DFT results

Experiment gives unstrained SrTiO3 (cubic, Pm-3m) a refractive index of 2.409 (at 589 nm, synthetic). Experiment gives unstrained SrTiO3 (perovskite, Pm-3m) an electronic permittivity of 5.2. Experiment gives unstrained SrTiO3 (phase not stated) a size of the birefringence of 0.001 (single crystal, 99% 18O-substituted, ferroelectric, approximate low-temperature maximum, zero field, rotating analyzer). GGA-PBE predicts that tetragonal SrTiO3 [I4/mcm] (-2.4% biaxial strain in the (001) plane) has a minimum optical phonon frequency ω_min at the Γ point (imaginary modes negative) of -193.8 1/cm, an average electronic part of the relative permittivity of 6.312, a zero-frequency electronic refractive index (directional average) of 2.512 and an optical birefringence (extraordinary minus ordinary) of -0.028.

GGA-PBEsol gives O8SiSn3 [R-3, #148] (+1.6% biaxial strain in the (0001) plane) a minimum optical phonon frequency ω_min at the Γ point (imaginary modes negative) of 93.65 1/cm.

PET-MAD-S 1.6 (machine-learned potential) predicts that MgN2Sn [R3m, #160] (+3% biaxial strain in the (11-20) plane) has a minimum optical phonon frequency ω_min at the Γ point (imaginary modes negative) of 135.2 1/cm.

GFN1-xTB (tight binding) predicts that GeSi2 [Imm2, #44] (at 0.5 GPa) has a minimum optical phonon frequency ω_min at the Γ point (imaginary modes negative) of 85.35 1/cm.